Calculations on Cu8SbAs3 (Amm2) with PBE+D3 yield an electronic DOS in a window of about ±0.4 eV centered on the Fermi energy of 0.333 states/eV per atom. With LAK, we obtain for the titanium iridium oxide TiIr3O8 (C2/m) (at a pressure of 5 GPa) an electronic DOS in a window of about ±0.4 eV centered on the Fermi energy of 0.395 states/eV per atom. With DFT-r2SCAN, we obtain for intermetallic Ti2TaRh6Pt3 (Pmm2) an electronic DOS in a window of about ±0.4 eV centered on the Fermi energy of 0.569 states/eV per atom. With SCAN, we obtain for the tin silicide SnSi2 (C2/m) an electronic DOS in a window of about ±0.4 eV centered on the Fermi energy of 0.128 states/eV per atom. With LDA (VWN), we obtain for FePdPt2 (Pmmm) (+2.25% shear strain between [010] and [100]) an electronic DOS in a window of about ±0.4 eV centered on the Fermi energy of 1.049 states/eV per atom and a largest atomic spin magnetic moment of 3.184 μB. Calculations on Zr4Co7Ge6 (Im-3m) (+1% uniaxial strain along [110]) with DFT-PBE yield an electronic DOS in a window of about ±0.4 eV centered on the Fermi energy of 0.552 states/eV per atom, a total energy per atom referenced to zero strain of 1.108 meV atom⁻¹ and a uniaxial tensile stress (negative in compression) of 2.526 GPa. With DFT-r2SCAN, we obtain for TiMo3S4Se4 (Pmm2) ((010)-plane biaxial strain: +1%) (remark: doubtful: the average over energy may be far from the value at the Fermi level itself, and can even change the other way) an electronic DOS in a window of about ±0.4 eV centered on the Fermi energy of 0.289 states/eV per atom. Calculations on intermetallic WFe (Cmmm) (under uniaxial strain of -1% in the [001] direction) with revPBE yield an electronic DOS in a window of about ±0.4 eV centered on the Fermi energy of 0.759 states/eV per atom and a largest atomic spin magnetic moment of 2.013 μB. Calculations on the rubidium carbide RbC8 (Fddd) (under uniaxial strain of -1.2% in the [010] direction) with revPBE (remark: doubtful) yield an electronic DOS in a window of about ±0.4 eV centered on the Fermi energy of 0.180 states/eV per atom. Calculations on HfW2TiO8 (P2/m) with PW91 yield an electronic DOS in a window of about ±0.4 eV centered on the Fermi energy of 0.526 states/eV per atom. Calculations on the tantalum niobium carbide TaNbC2 (Ama2) with DFT (LDA) yield an electronic DOS in a window of about ±0.4 eV centered on the Fermi energy of 0.759 states/eV per atom. With DFT-PBEsol, we obtain for ZrVSi4 (P2/c) (on the lattice of ZrTiSi4) an electronic DOS in a window of about ±0.4 eV centered on the Fermi energy of 0.401 states/eV per atom. Calculations on GaB3N2P2 (Cm) ((001)-plane biaxial strain: +1%) with GFN1-xTB (tight binding) yield an electronic DOS in a window of about ±0.4 eV centered on the Fermi energy of 0.118 states/eV per atom. Calculations on TiTa4NbC6 (P3m1) with DFT-PBE yield an electronic DOS in a window of about ±0.4 eV centered on the Fermi energy of 0.313 states/eV per atom. Calculations on the niobium titanium oxide NbTi3O8 (Cm) with DFT-PBEsol yield an electronic DOS in a window of about ±0.4 eV centered on the Fermi energy of 0.329 states/eV per atom. With DFT-PBE, we obtain for Pd3Rh3SbBi5 (Cm) an electronic DOS in a window of about ±0.4 eV centered on the Fermi energy of 0.587 states/eV per atom. Calculations on the zirconium tantalum nitride ZrTa2N3 (C2/m) (at a pressure of 5 GPa) with optB88-vdW yield an electronic DOS in a window of about ±0.4 eV centered on the Fermi energy of 0.382 states/eV per atom. Calculations on the tantalum oxide Ta6O13 (C2/m) with DFT-PBE yield an electronic DOS in a window of about ±0.4 eV centered on the Fermi energy of 0.275 states/eV per atom. With RPBE, we obtain for intermetallic Co5Zn8 (I-43m) an electronic DOS in a window of about ±0.4 eV centered on the Fermi energy of 0.876 states/eV per atom, a spin polarization near the Fermi level of -50.84 % and a largest atomic spin magnetic moment of 1.393 μB. Calculations on the tungsten molybdenum telluride WMoTe4 (P2_1/m) with rVV10 yield an electronic DOS in a window of about ±0.4 eV centered on the Fermi energy of 0.328 states/eV per atom. Calculations on the indium antimonide InSb (P6_3/mmc) with DFT (LDA) yield an electronic DOS in a window of about ±0.4 eV centered on the Fermi energy of 0.576 states/eV per atom. With DFT-r2SCAN, we obtain for W2CO (Cc) an electronic DOS in a window of about ±0.4 eV centered on the Fermi energy of 0.355 states/eV per atom. With DFT-PBEsol, we obtain for InSb5Al2N8 (I-4m2) an electronic DOS in a window of about ±0.4 eV centered on the Fermi energy of 0.432 states/eV per atom. With DFT-PBE, we obtain for Nb2CuCo (P4/mmm) (-3% uniaxial strain along [110], other dimensions held) an electronic DOS in a window of about ±0.4 eV centered on the Fermi energy of 0.931 states/eV per atom, a largest atomic spin magnetic moment of 0.555 μB, a total energy per atom referenced to zero strain of 8.715 meV atom⁻¹ and a uniaxial tensile stress (negative in compression) of -6.185 GPa.